benzene adsorbed on amorphous SiO2 with 4.1 OH per nm², non-dissociative adsorption, θ = 0.69 nm⁻²; r2SCAN+rVV10 (remark: one small patch, and a learned potential made the glass; the surface is metastable, as it has a lower form); deformation energy of the surface: 0.02 eV; deformation energy of the adsorbate: 0.00 eV; interaction energy of the deformed adsorbate and surface: -0.68 eV; nonlocal dispersion term of the adsorption energy: -0.38 eV